According to r2SCAN+rVV10, FrAgMgS₂ in Cmme has a quadrupole coupling size (Mg) of 4.41 MHz, a highest NQR line (Mg) of 1.28 MHz, a field gradient Vzz (S) of 5.16 ×10²¹ V/m², a field gradient's asymmetry (S) of 0.23, a quadrupole coupling size (S) of 8.65 MHz and a highest NQR line (S) of 4.36 MHz.

According to r2SCAN+rVV10 shifted to the HSE06 gap, RbTlB2Br8 in R-3 has a refractive index at long wavelengths of 1.85, an electronic permittivity of 3.44, a refractive index at 589 nm of 1.89, a birefringence at long wavelengths of 0.000, a birefringence at 589 nm of 0.001 and a Abbe number of 32.

According to r²SCAN, Y₂CuZn₃Al₄ in P-4m2 has a resistivity times mean free path along worst axis of 16.5 ×10⁻¹⁶ Ω m².

At the r²SCAN level, Sc₃AgO in I4/mcm shows a reflectance (450 nm) of 45 %, a reflectance (550 nm) of 44 %, a reflectance (633 nm) of 49 % and a reflectance (650 nm) of 49 %.